Relaxed structures from a DFT study of Mn substituting for Ti at the coincidence interface of C54 TiSi2(001) with two sheets of graphene

They can include metastable forms and reference structures, such as a clean host or a free molecule. Learned potentials proposed many of the starting structures, and made any amorphous part.

A periodic cell (MnSi64Ti31, net moment 1.5 μB), relaxed in r2SCAN+rVV10:
96
Lattice="9.5415 0 0 4.7707 8.214 8.507 4.7707 -8.214 8.507" pbc="T T T"
Si 3.577 -0.723 2.126
Si 8.348 -0.726 2.125
Si 5.964 0.716 2.128
Si 10.731 0.716 2.125
Ti 3.576 2.051 2.125
Ti 8.347 2.05 2.125
Ti 7.157 -4.096 4.255
Si 4.764 -2.77 4.255
Si 9.535 -2.785 4.254
Si 7.149 -1.329 4.255
Si 11.924 -1.335 4.252
Ti 4.767 0.005 4.255
Ti 9.537 0.001 4.255
Si 7.152 1.338 4.259
Si 11.919 1.33 4.254
Si 4.774 2.778 4.255
Si 9.541 2.771 4.259
Ti 2.386 4.108 4.254
Si 8.348 -4.835 6.373
Si 13.116 -4.826 6.377
Si 5.957 -3.385 6.382
Si 10.729 -3.39 6.375
Ti 8.341 -2.059 6.376
Ti 13.111 -2.053 6.381
Si 5.958 -0.718 6.384
Si 10.728 -0.722 6.377
Si 8.342 0.719 6.382
Si 13.116 0.728 6.387
Ti 10.739 2.048 6.393
Ti 5.954 2.053 6.393
Si 8.351 3.388 6.381
Si 13.119 3.378 6.385
Si 5.966 4.829 6.378
Si 10.736 4.824 6.385
Ti 3.582 6.155 6.38
Ti 7.157 -8.209 8.506
Ti 11.928 -8.213 8.506
Si 4.771 -6.877 8.499
Si 9.546 -6.884 8.504
Si 7.149 -5.436 8.505
Si 11.923 -5.442 8.5
Ti 9.538 -4.106 8.506
Ti 14.308 -4.102 8.505
Si 7.155 -2.772 8.507
Si 11.921 -2.778 8.503
Si 9.535 -1.337 8.503
Si 14.306 -1.321 8.503
Ti 7.137 0.017 8.518
Ti 11.927 -0.007 8.505
Si 9.543 1.335 8.508
Si 14.289 1.334 8.55
Si 7.151 2.772 8.509
Si 11.945 2.774 8.55
Ti 9.556 4.095 8.518
Ti 14.309 4.119 8.505
Si 7.159 5.444 8.502
Si 11.929 5.428 8.503
Si 4.773 6.885 8.505
Si 9.54 6.88 8.508
Si 10.735 -4.823 10.631
Si 15.501 -4.823 10.634
Si 8.347 -3.384 10.633
Si 13.118 -3.382 10.633
Ti 10.734 -2.05 10.63
Ti 15.501 -2.051 10.633
Si 8.348 -0.722 10.632
Si 13.119 -0.728 10.632
Si 10.728 0.709 10.618
Si 15.508 0.708 10.649
Ti 8.347 2.052 10.632
Mn 13.117 2.051 10.632
Si 5.967 3.398 10.618
Si 10.728 3.398 10.648
Si 8.347 4.829 10.634
Si 13.117 4.836 10.633
Ti 10.734 6.152 10.633
Ti 15.501 6.152 10.631
Ti 9.557 0.017 12.75
Si 11.947 1.334 12.716
Si 14.289 2.773 12.717
Ti 16.679 4.095 12.749
Ti 11.928 -4.102 12.761
Si 9.54 -2.772 12.757
Si 14.314 -2.778 12.761
Si 7.158 -1.337 12.763
Si 11.928 -1.32 12.762
Ti 14.309 -0.005 12.762
Si 16.694 1.336 12.757
Si 9.542 2.772 12.758
Ti 13.124 -2.054 14.883
Si 10.737 -0.717 14.881
Si 15.509 -0.723 14.888
Si 8.351 0.719 14.885
Si 13.119 0.728 14.881
Ti 15.496 2.048 14.87
Ti 10.739 2.055 14.871

A periodic cell (C48MnSi42Ti20, net moment 2.1 μB), relaxed in r2SCAN+rVV10 with the first 33 atoms held:
111
Lattice="7.103 4.1253 0 -7.1453 4.1253 0 0.7723 -0.3913 22.6461" pbc="T T T"
C 6.3 3.184 16.144
C 0.373 1.12 16.191
C 2.747 1.121 16.25
C -0.817 1.809 16.179
C 1.558 1.809 16.234
C 3.932 1.809 16.219
C -0.826 3.184 16.191
C 1.55 3.184 16.238
C 3.924 3.184 16.204
C -2.015 3.872 16.206
C 0.36 3.873 16.208
C 2.735 3.872 16.236
C 5.109 3.873 16.162
C 7.485 3.872 16.178
C -2.023 5.246 16.186
C 0.351 5.247 16.192
C 5.1 5.247 16.18
C -0.837 5.934 16.155
C 1.536 5.935 16.239
C 3.912 5.934 16.238
C 1.527 7.309 16.238
C -3.199 3.184 16.254
C -4.39 3.873 16.267
C 2.726 5.246 16.253
Ti 2.7 6.632 19.547
Si 2.602 1.173 19.602
Ti 0.351 2.51 19.553
Ti 5.094 2.506 19.554
Si -1.908 3.836 19.601
Si 2.838 3.839 19.601
Si 7.571 3.85 19.591
Si 0.211 5.307 19.597
Si 4.976 5.291 19.595
Ti 0.772 0.835 1.19
Si -1.571 2.217 1.197
Si 3.181 2.219 1.189
Si -4.031 3.573 1.186
Si 0.719 3.578 1.196
Si 5.475 3.574 1.198
Ti -1.623 4.958 1.193
Ti 3.126 4.961 1.19
Si 0.779 6.346 1.192
Si -0.449 1.504 3.319
Ti -2.806 2.896 3.314
Ti 1.956 2.903 3.315
Si -5.141 4.295 3.312
Si -0.398 4.293 3.323
Si 4.351 4.296 3.307
Si -2.854 5.617 3.316
Si 1.897 5.629 3.307
Ti -0.446 7.018 3.331
Si 1.914 1.506 5.44
Ti -0.435 2.891 5.444
Ti 4.344 2.9 5.417
Ti 1.921 7.024 5.435
Si -2.748 4.293 5.454
Si 1.958 4.305 5.452
Si 6.712 4.293 5.46
Si -0.462 5.617 5.481
Si 4.273 5.626 5.451
Si -3.907 2.407 7.545
Si 3.072 3.405 7.485
Si -6.261 3.746 7.525
Mn -3.982 4.987 7.457
Si -1.715 6.236 7.535
Si 0.729 2.255 7.559
Si -1.591 3.502 7.601
Ti 5.468 4.911 7.615
Ti 0.774 4.994 7.668
Si 3.073 4.931 9.313
Si -0.302 6.952 9.336
Si 0.678 3.446 9.642
Si 3.204 2.109 9.679
Si -4.097 3.846 9.662
Ti -1.688 4.876 9.712
Ti 0.784 0.96 9.756
Si -1.55 2.256 9.768
Ti 5.025 3.953 10.694
C -2.017 6.556 12.647
C 6.309 4.496 12.689
C -2.011 5.172 12.698
C -0.825 7.243 12.685
C 0.399 1.063 12.775
C 3.933 3.122 12.778
C -0.816 4.491 12.754
C 0.372 5.184 12.83
C 5.113 5.187 12.803
C 0.367 6.554 12.805
C -1.996 2.44 12.89
C 0.383 2.433 12.869
C 2.751 2.43 12.903
C -0.811 3.12 12.853
C 1.566 3.12 12.945
C -5.564 4.496 12.888
C -3.19 4.494 12.884
C 3.927 4.497 12.875
C -4.38 5.186 12.928
C 1.543 7.242 12.935
C -3.182 3.124 12.978
C 1.555 4.498 12.959
C 2.737 5.188 13
C 2.732 6.559 13.026
Si 1.556 1.842 21.714
Si -0.861 3.171 21.714
Si 3.888 3.173 21.714
Ti -3.226 4.569 21.665
Ti 1.523 4.57 21.667
Ti 6.274 4.568 21.678
Si -0.842 5.964 21.713
Si 3.91 5.961 21.706
Si 1.491 7.302 21.706

A periodic cell (C48MnSi42Ti20, net moment 1.9 μB), relaxed in r2SCAN+rVV10 with the first 33 atoms held:
111
Lattice="7.103 4.1253 0 -7.1453 4.1253 0 0.7723 -0.3913 22.6461" pbc="T T T"
C 6.3 3.184 16.144
C 0.373 1.12 16.191
C 2.747 1.121 16.25
C -0.817 1.809 16.179
C 1.558 1.809 16.234
C 3.932 1.809 16.219
C -0.826 3.184 16.191
C 1.55 3.184 16.238
C 3.924 3.184 16.204
C -2.015 3.872 16.206
C 0.36 3.873 16.208
C 2.735 3.872 16.236
C 5.109 3.873 16.162
C 7.485 3.872 16.178
C -2.023 5.246 16.186
C 0.351 5.247 16.192
C 5.1 5.247 16.18
C -0.837 5.934 16.155
C 1.536 5.935 16.239
C 3.912 5.934 16.238
C 1.527 7.309 16.238
C -3.199 3.184 16.254
C -4.39 3.873 16.267
C 2.726 5.246 16.253
Ti 2.7 6.632 19.547
Si 2.602 1.173 19.602
Ti 0.351 2.51 19.553
Ti 5.094 2.506 19.554
Si -1.908 3.836 19.601
Si 2.838 3.839 19.601
Si 7.571 3.85 19.591
Si 0.211 5.307 19.597
Si 4.976 5.291 19.595
Ti 0.776 0.831 1.185
Si -1.568 2.214 1.187
Si 3.176 2.215 1.189
Si -4.028 3.573 1.187
Si 0.72 3.579 1.19
Si 5.473 3.571 1.194
Ti -1.623 4.957 1.188
Ti 3.126 4.96 1.193
Si 0.781 6.344 1.192
Si -0.452 1.493 3.304
Ti -2.795 2.887 3.304
Ti 1.948 2.901 3.312
Si -5.15 4.28 3.31
Si -0.4 4.295 3.313
Si 4.356 4.29 3.315
Si -2.848 5.624 3.307
Si 1.897 5.63 3.32
Ti -0.452 7.013 3.329
Si 1.91 1.501 5.408
Ti -0.421 2.882 5.418
Ti 4.331 2.897 5.431
Si -2.756 4.272 5.407
Si 1.984 4.311 5.458
Si 6.704 4.297 5.456
Si -0.455 5.632 5.489
Si 4.263 5.607 5.461
Ti 1.926 7.02 5.46
Si 0.787 2.247 7.546
Si 3.076 3.436 7.531
Si -1.61 3.519 7.544
Si -6.318 3.685 7.544
Ti -3.98 4.965 7.523
Mn 5.491 4.968 7.51
Si -3.937 2.355 7.585
Si -1.679 6.318 7.581
Ti 0.77 4.971 7.674
Si 2.967 4.934 9.415
Si -0.184 6.82 9.456
Si 0.603 3.415 9.641
Ti 0.783 0.909 9.742
Si -1.619 2.143 9.661
Si 3.202 2.116 9.738
Ti -1.692 4.829 9.67
Si -4.096 3.736 9.765
Ti 5.024 3.882 10.681
C 6.27 4.494 12.687
C -2.057 6.554 12.704
C -0.865 7.241 12.721
C 0.36 1.06 12.78
C -0.852 3.118 12.841
C 3.893 3.121 12.808
C -0.858 4.491 12.792
C -2.052 5.172 12.773
C 5.072 5.187 12.773
C -2.038 2.438 12.873
C 0.342 2.431 12.857
C 2.71 2.429 12.937
C -5.606 4.494 12.928
C -3.23 4.493 12.947
C 3.886 4.497 12.864
C 0.33 5.184 12.87
C 0.326 6.553 12.858
C -3.222 3.12 12.999
C 1.525 3.119 12.951
C 1.515 4.496 12.973
C -4.421 5.185 12.979
C 2.697 5.186 13.008
C 1.502 7.241 12.984
C 2.692 6.556 13.052
Si 1.552 1.839 21.712
Si -0.86 3.17 21.711
Si 3.889 3.173 21.713
Ti -3.228 4.566 21.665
Ti 1.523 4.57 21.665
Ti 6.273 4.565 21.673
Si -0.841 5.964 21.712
Si 3.91 5.959 21.706
Si 1.488 7.298 21.705

A periodic cell (C48MnSi42Ti20, net moment 2.1 μB), relaxed in r2SCAN+rVV10 with the first 33 atoms held:
111
Lattice="7.103 4.1253 0 -7.1453 4.1253 0 0.7723 -0.3913 22.6461" pbc="T T T"
C 6.3 3.184 16.144
C 0.373 1.12 16.191
C 2.747 1.121 16.25
C -0.817 1.809 16.179
C 1.558 1.809 16.234
C 3.932 1.809 16.219
C -0.826 3.184 16.191
C 1.55 3.184 16.238
C 3.924 3.184 16.204
C -2.015 3.872 16.206
C 0.36 3.873 16.208
C 2.735 3.872 16.236
C 5.109 3.873 16.162
C 7.485 3.872 16.178
C -2.023 5.246 16.186
C 0.351 5.247 16.192
C 5.1 5.247 16.18
C -0.837 5.934 16.155
C 1.536 5.935 16.239
C 3.912 5.934 16.238
C 1.527 7.309 16.238
C -3.199 3.184 16.254
C -4.39 3.873 16.267
C 2.726 5.246 16.253
Ti 2.7 6.632 19.547
Si 2.602 1.173 19.602
Ti 0.351 2.51 19.553
Ti 5.094 2.506 19.554
Si -1.908 3.836 19.601
Si 2.838 3.839 19.601
Si 7.571 3.85 19.591
Si 0.211 5.307 19.597
Si 4.976 5.291 19.595
Ti 0.774 0.83 1.174
Si -1.57 2.211 1.183
Si 3.178 2.211 1.183
Si -4.026 3.573 1.178
Si 0.718 3.576 1.183
Si 5.475 3.572 1.19
Ti -1.622 4.957 1.182
Ti 3.127 4.956 1.185
Si 0.782 6.341 1.183
Si -0.443 1.498 3.297
Ti -2.797 2.887 3.294
Ti 1.95 2.906 3.297
Si -5.148 4.283 3.291
Si -0.399 4.295 3.307
Si 4.35 4.285 3.31
Si -2.845 5.62 3.305
Si 1.898 5.624 3.306
Ti -0.445 7.011 3.315
Si 1.916 1.507 5.381
Ti -0.443 2.888 5.407
Ti 4.334 2.891 5.423
Si -2.739 4.274 5.406
Si 6.693 4.286 5.438
Si 4.269 5.609 5.445
Ti 1.94 7.018 5.421
Si 1.957 4.312 5.46
Si -0.445 5.62 5.483
Si 0.778 2.263 7.492
Si 3.078 3.439 7.522
Si -6.305 3.674 7.486
Ti -3.986 4.981 7.496
Si -3.905 2.385 7.563
Si -1.62 3.488 7.601
Ti 5.488 4.906 7.626
Si -1.674 6.267 7.553
Ti 0.763 4.977 7.696
Mn 0.802 0.935 9.445
Si 3.093 4.962 9.363
Si -0.271 6.965 9.398
Si 0.684 3.361 9.645
Si 3.143 2.158 9.723
Ti -1.723 4.865 9.721
Si -1.46 2.198 9.806
Si -4.198 3.826 9.757
Ti 5.026 3.966 10.73
C -2.046 5.205 12.747
C -2.051 6.589 12.693
C 3.899 3.154 12.813
C -0.852 4.523 12.803
C 6.278 4.53 12.846
C 0.337 5.218 12.849
C -0.857 7.28 12.757
C -0.844 3.155 12.945
C -3.225 4.528 12.946
C 1.521 4.531 12.948
C 3.892 4.531 12.876
C 5.082 5.223 12.875
C 0.334 6.59 12.855
C 0.36 1.094 12.987
C -2.03 2.474 12.972
C 0.346 2.466 13.005
C 2.716 2.463 12.954
C -3.216 3.157 13.031
C 1.531 3.153 12.99
C -5.602 4.53 13.048
C -4.416 5.219 13.02
C 2.701 5.223 12.976
C 2.698 6.591 13.046
C 1.508 7.277 13.01
Si 1.553 1.84 21.708
Si -0.858 3.169 21.708
Si 3.888 3.171 21.71
Ti -3.227 4.566 21.661
Ti 1.522 4.568 21.659
Ti 6.273 4.564 21.671
Si -0.843 5.963 21.709
Si 3.907 5.957 21.701
Si 1.49 7.297 21.7

A slab (C48MnSi42Ti20, net moment 1.4 μB), relaxed in r2SCAN+rVV10 with the first 33 atoms held:
111
Lattice="7.103 4.1253 0 -7.1453 4.1253 0 0 0 32.85" pbc="T T F"
C 0.373 1.12 9.804
C -0.817 1.809 9.791
C 1.558 1.809 9.846
C -0.826 3.184 9.804
C 1.55 3.184 9.85
C 3.924 3.184 9.816
C -2.015 3.872 9.819
C 0.36 3.873 9.82
C 2.735 3.872 9.849
C 5.109 3.873 9.774
C -2.023 5.246 9.799
C 0.351 5.247 9.805
C 5.1 5.247 9.793
C -3.213 5.934 9.832
C -0.837 5.934 9.768
C -0.845 7.309 9.757
C 0.34 7.997 9.791
C -3.199 3.184 9.867
C -4.39 3.873 9.879
C -4.398 5.246 9.863
C 2.726 5.246 9.866
C 1.536 5.935 9.852
C 3.912 5.934 9.851
C 1.527 7.309 9.851
Ti 0.351 2.51 13.166
Si -1.908 3.836 13.214
Si 2.838 3.839 13.213
Si -4.543 5.298 13.215
Si 0.211 5.307 13.21
Si 4.976 5.291 13.208
Ti -2.051 6.631 13.166
Ti 2.7 6.632 13.16
Si 0.426 7.975 13.204
C 0.323 1.162 6.484
C -2.06 2.536 6.488
C 0.315 2.536 6.487
C 2.69 2.536 6.5
C -3.249 3.225 6.502
C -0.875 3.225 6.483
C 1.5 3.225 6.497
C 3.875 3.225 6.488
C -5.633 4.599 6.497
C -3.258 4.599 6.499
C -0.883 4.599 6.479
C 1.492 4.599 6.496
C 3.866 4.599 6.491
C 6.241 4.599 6.472
C -4.447 5.287 6.503
C -2.073 5.287 6.482
C 0.302 5.287 6.483
C 2.677 5.287 6.502
C 5.052 5.287 6.481
C -2.081 6.662 6.475
C 0.294 6.662 6.479
C 2.668 6.662 6.506
C -0.896 7.35 6.469
C 1.479 7.35 6.497
Si 1.555 1.845 15.322
Si -0.858 3.173 15.323
Si 3.891 3.173 15.323
Ti -3.225 4.57 15.275
Ti 1.524 4.572 15.277
Ti 6.274 4.568 15.286
Si -0.84 5.967 15.325
Si 3.909 5.963 15.315
Si 1.49 7.299 15.315
Si -0.8 1.824 17.447
Si -3.255 3.186 17.436
Ti -5.601 4.572 17.436
Ti -0.85 4.569 17.448
Ti 3.9 4.568 17.443
Si -3.197 5.951 17.448
Si 1.555 5.956 17.448
Si 1.492 3.19 17.453
Si -0.897 7.31 17.454
Si -4.379 3.902 19.543
Si 0.329 1.121 19.563
Ti -2.028 2.51 19.555
Ti 2.727 2.516 19.569
Si 0.373 3.908 19.586
Si 5.125 3.899 19.568
Si -2.072 5.239 19.572
Si 2.671 5.224 19.562
Ti 0.326 6.627 19.581
Ti 2.695 6.629 21.645
Ti 0.342 2.501 21.699
Si -1.978 3.902 21.689
Si -4.438 5.219 21.664
Si 5.029 5.222 21.683
Ti -2.046 6.631 21.697
Si 0.335 8.031 21.693
Si 2.755 3.923 21.75
Si 0.298 5.24 21.757
Si -3.156 1.991 23.742
Si -5.532 3.239 23.747
Si 1.658 1.891 23.777
Ti -3.195 4.607 23.831
Ti 6.279 4.577 23.849
Si -0.856 3.111 23.876
Si 3.93 3.112 23.925
Ti 1.511 4.579 23.947
Si -0.9 5.98 23.91
Mn -5.633 4.606 25.679
Si 3.527 4.795 25.679
Si 0.729 6.401 25.77
Si 1.288 2.911 25.934
Ti -0.986 4.415 25.987
Si -3.45 3.276 26.063
Si -0.8 1.736 26.176
Ti 5.566 3.343 26.185
Si -3.438 5.66 26.308

A slab (C48MnSi42Ti20, net moment 2.4 μB), relaxed in r2SCAN+rVV10 with the first 33 atoms held:
111
Lattice="7.103 4.1253 0 -7.1453 4.1253 0 0 0 32.85" pbc="T T F"
C 0.373 1.12 9.804
C -0.817 1.809 9.791
C 1.558 1.809 9.846
C -0.826 3.184 9.804
C 1.55 3.184 9.85
C 3.924 3.184 9.816
C -2.015 3.872 9.819
C 0.36 3.873 9.82
C 2.735 3.872 9.849
C 5.109 3.873 9.774
C -2.023 5.246 9.799
C 0.351 5.247 9.805
C 5.1 5.247 9.793
C -3.213 5.934 9.832
C -0.837 5.934 9.768
C -0.845 7.309 9.757
C 0.34 7.997 9.791
C -3.199 3.184 9.867
C -4.39 3.873 9.879
C -4.398 5.246 9.863
C 2.726 5.246 9.866
C 1.536 5.935 9.852
C 3.912 5.934 9.851
C 1.527 7.309 9.851
Ti 0.351 2.51 13.166
Si -1.908 3.836 13.214
Si 2.838 3.839 13.213
Si -4.543 5.298 13.215
Si 0.211 5.307 13.21
Si 4.976 5.291 13.208
Ti -2.051 6.631 13.166
Ti 2.7 6.632 13.16
Si 0.426 7.975 13.204
C 0.325 1.157 6.484
C -2.058 2.531 6.488
C 0.316 2.531 6.487
C 2.691 2.531 6.5
C -3.248 3.219 6.502
C -0.873 3.22 6.483
C 1.502 3.219 6.497
C 3.876 3.219 6.488
C -5.631 4.593 6.497
C -3.256 4.593 6.499
C -0.881 4.593 6.479
C 1.493 4.593 6.496
C 3.868 4.593 6.491
C 6.243 4.593 6.471
C -4.446 5.282 6.503
C -2.071 5.282 6.482
C 0.304 5.282 6.483
C 2.678 5.282 6.502
C 5.053 5.282 6.481
C -2.079 6.656 6.475
C 0.295 6.656 6.479
C 2.67 6.656 6.506
C -0.894 7.345 6.468
C 1.48 7.345 6.497
Si 1.554 1.843 15.323
Si -0.858 3.171 15.322
Si 3.891 3.174 15.323
Ti -3.225 4.569 15.275
Ti 1.523 4.572 15.278
Ti 6.274 4.568 15.285
Si -0.841 5.968 15.324
Si 3.909 5.964 15.315
Si 1.49 7.3 15.316
Si -0.797 1.823 17.446
Si -3.256 3.187 17.439
Ti -5.6 4.571 17.44
Ti -0.851 4.568 17.443
Ti 3.9 4.57 17.443
Si -3.197 5.951 17.447
Si 1.554 5.956 17.45
Si 1.492 3.191 17.452
Si -0.898 7.31 17.453
Si 0.326 1.117 19.567
Ti -2.028 2.507 19.552
Ti 2.723 2.513 19.567
Si -4.378 3.899 19.556
Si 0.371 3.907 19.578
Si 5.124 3.9 19.565
Si -2.072 5.238 19.566
Si 2.673 5.229 19.57
Ti 0.326 6.627 19.581
Ti 0.353 2.504 21.694
Si -1.98 3.906 21.678
Si 2.77 3.919 21.732
Si -4.445 5.231 21.676
Si 0.298 5.234 21.744
Si 5.038 5.222 21.686
Ti -2.042 6.63 21.688
Ti 2.693 6.632 21.671
Si 0.338 8.023 21.705
Si 1.619 1.878 23.812
Si -3.135 1.991 23.756
Si -0.869 3.108 23.84
Si -5.542 3.261 23.793
Ti -3.21 4.591 23.819
Ti 6.269 4.59 23.848
Si 3.963 3.073 23.919
Ti 1.549 4.593 23.925
Si -0.885 6.011 23.889
Mn -0.903 4.45 25.735
Si 3.626 4.732 25.654
Si 0.757 6.304 25.783
Si 1.248 3.026 25.912
Ti -5.567 4.624 25.978
Si -0.857 1.822 26.14
Si -3.236 3.255 26.059
Ti 5.688 3.356 26.223
Si -3.192 5.656 26.284

A slab (C48MnSi42Ti20, net moment 2.9 μB), relaxed in r2SCAN+rVV10 with the first 33 atoms held:
111
Lattice="7.103 4.1253 0 -7.1453 4.1253 0 0 0 32.85" pbc="T T F"
C 0.373 1.12 9.804
C -0.817 1.809 9.791
C 1.558 1.809 9.846
C -0.826 3.184 9.804
C 1.55 3.184 9.85
C 3.924 3.184 9.816
C -2.015 3.872 9.819
C 0.36 3.873 9.82
C 2.735 3.872 9.849
C 5.109 3.873 9.774
C -2.023 5.246 9.799
C 0.351 5.247 9.805
C 5.1 5.247 9.793
C -3.213 5.934 9.832
C -0.837 5.934 9.768
C -0.845 7.309 9.757
C 0.34 7.997 9.791
C -3.199 3.184 9.867
C -4.39 3.873 9.879
C -4.398 5.246 9.863
C 2.726 5.246 9.866
C 1.536 5.935 9.852
C 3.912 5.934 9.851
C 1.527 7.309 9.851
Ti 0.351 2.51 13.166
Si -1.908 3.836 13.214
Si 2.838 3.839 13.213
Si -4.543 5.298 13.215
Si 0.211 5.307 13.21
Si 4.976 5.291 13.208
Ti -2.051 6.631 13.166
Ti 2.7 6.632 13.16
Si 0.426 7.975 13.204
C 0.357 1.104 6.483
C -2.026 2.478 6.487
C 0.348 2.478 6.487
C 2.723 2.478 6.499
C -3.216 3.167 6.501
C -0.841 3.167 6.482
C 1.533 3.167 6.497
C 3.908 3.167 6.487
C -5.599 4.541 6.497
C -3.224 4.541 6.498
C -0.85 4.541 6.479
C 1.525 4.541 6.496
C 3.9 4.541 6.489
C 6.274 4.541 6.471
C -4.414 5.229 6.503
C -2.039 5.229 6.481
C 0.335 5.229 6.483
C 2.71 5.229 6.502
C 5.085 5.229 6.479
C -2.048 6.604 6.474
C 0.327 6.604 6.479
C 2.702 6.604 6.506
C -0.862 7.292 6.468
C 1.512 7.292 6.497
Si 1.555 1.845 15.323
Si -0.858 3.172 15.323
Si 3.891 3.174 15.324
Ti -3.225 4.571 15.274
Ti 1.525 4.573 15.277
Ti 6.274 4.569 15.287
Si -0.84 5.967 15.324
Si 3.91 5.965 15.316
Si 1.491 7.301 15.316
Si -0.798 1.826 17.448
Si -3.256 3.187 17.439
Ti -5.599 4.572 17.44
Ti -0.849 4.569 17.447
Ti 3.9 4.571 17.443
Si -3.194 5.952 17.445
Si 1.556 5.957 17.449
Si 1.494 3.191 17.451
Si -0.895 7.31 17.453
Si 0.33 1.12 19.566
Ti -2.028 2.511 19.556
Ti 2.727 2.515 19.566
Si -4.376 3.905 19.556
Si 0.375 3.908 19.581
Si 5.124 3.902 19.562
Si -2.072 5.237 19.57
Si 2.674 5.231 19.567
Ti 0.329 6.628 19.581
Ti 0.343 2.504 21.698
Si -1.986 3.908 21.687
Si 2.758 3.914 21.732
Si -4.435 5.239 21.678
Si 0.308 5.238 21.746
Si 5.04 5.232 21.682
Ti -2.032 6.637 21.687
Ti 2.693 6.634 21.67
Si 0.34 8.028 21.693
Si 1.589 1.869 23.808
Si -3.14 1.986 23.765
Si -5.543 3.275 23.782
Ti -3.211 4.586 23.84
Ti 6.269 4.584 23.817
Si -0.856 3.127 23.856
Si 3.919 3.068 23.852
Ti 1.541 4.59 23.92
Si -0.891 5.962 23.873
Si 3.673 4.691 25.638
Si 0.718 6.391 25.765
Si 1.369 3.034 25.916
Si -0.812 1.813 26.04
Ti -0.919 4.466 25.962
Ti -5.595 4.642 25.962
Si -3.338 3.302 26.089
Mn 5.691 3.392 26.192
Si -3.21 5.723 26.227

A slab (C48MnSi42Ti20, net moment 1.2 μB), relaxed in r2SCAN+rVV10 with the first 33 atoms held:
111
Lattice="7.103 4.1253 0 -7.1453 4.1253 0 0 0 32.85" pbc="T T F"
C 0.373 1.12 9.804
C -0.817 1.809 9.791
C 1.558 1.809 9.846
C -0.826 3.184 9.804
C 1.55 3.184 9.85
C 3.924 3.184 9.816
C -2.015 3.872 9.819
C 0.36 3.873 9.82
C 2.735 3.872 9.849
C 5.109 3.873 9.774
C -2.023 5.246 9.799
C 0.351 5.247 9.805
C 5.1 5.247 9.793
C -3.213 5.934 9.832
C -0.837 5.934 9.768
C -0.845 7.309 9.757
C 0.34 7.997 9.791
C -3.199 3.184 9.867
C -4.39 3.873 9.879
C -4.398 5.246 9.863
C 2.726 5.246 9.866
C 1.536 5.935 9.852
C 3.912 5.934 9.851
C 1.527 7.309 9.851
Ti 0.351 2.51 13.166
Si -1.908 3.836 13.214
Si 2.838 3.839 13.213
Si -4.543 5.298 13.215
Si 0.211 5.307 13.21
Si 4.976 5.291 13.208
Ti -2.051 6.631 13.166
Ti 2.7 6.632 13.16
Si 0.426 7.975 13.204
C 0.37 1.131 6.485
C -2.013 2.505 6.489
C 0.361 2.505 6.489
C 2.736 2.505 6.501
C -3.203 3.194 6.503
C -0.828 3.194 6.484
C 1.546 3.194 6.499
C 3.921 3.194 6.489
C -5.586 4.568 6.498
C -3.211 4.568 6.5
C -0.837 4.568 6.48
C 1.538 4.568 6.498
C 3.913 4.568 6.492
C 6.288 4.568 6.473
C -4.401 5.257 6.505
C -2.026 5.257 6.483
C 0.349 5.257 6.484
C 2.723 5.256 6.504
C 5.098 5.257 6.481
C -2.035 6.631 6.476
C 0.34 6.631 6.481
C 2.715 6.631 6.508
C -0.849 7.319 6.47
C 1.525 7.319 6.498
Si 1.551 1.841 15.322
Si -0.861 3.17 15.323
Si 3.89 3.173 15.323
Ti -3.227 4.567 15.275
Ti 1.522 4.57 15.279
Ti 6.272 4.566 15.284
Si -0.842 5.965 15.323
Si 3.909 5.963 15.316
Si 1.488 7.298 15.315
Si -0.8 1.825 17.444
Si -3.258 3.183 17.442
Ti -5.6 4.568 17.441
Ti -0.852 4.567 17.443
Ti 3.898 4.57 17.445
Si -3.198 5.95 17.446
Si 1.552 5.955 17.45
Si 1.496 3.187 17.45
Si -0.901 7.307 17.45
Si 0.322 1.111 19.561
Ti -2.027 2.507 19.561
Ti 2.724 2.507 19.572
Si -4.38 3.898 19.561
Si 0.37 3.896 19.566
Si 5.123 3.899 19.564
Si -2.078 5.231 19.563
Si 2.669 5.236 19.567
Ti 0.319 6.625 19.579
Ti 0.359 2.497 21.684
Si -6.758 3.914 21.695
Si -2.001 3.898 21.687
Si 2.778 3.918 21.719
Si -4.453 5.216 21.69
Si 0.303 5.234 21.722
Si 5.023 5.227 21.701
Ti -2.051 6.632 21.681
Ti 2.682 6.632 21.684
Mn 6.247 4.586 23.682
Si 1.617 1.877 23.828
Si -3.202 1.96 23.791
Si -0.851 3.104 23.806
Si -5.587 3.246 23.801
Si -0.829 5.951 23.843
Si 3.884 3.129 23.857
Ti -3.195 4.603 23.86
Ti 1.523 4.567 23.893
Si 3.445 4.7 25.712
Si 0.865 6.233 25.818
Si -0.876 1.721 25.917
Si 1.281 3.013 25.946
Ti 5.654 3.319 25.928
Ti -0.954 4.415 25.915
Ti -5.652 4.582 25.964
Si -3.337 3.221 26.091
Si -3.312 5.616 26.344
